{"formula": "Bi₇AsS₁₂", "sg": "Pm, No. 6", "xc": "LDA", "electron effective mass m* [m_e]": 0.62}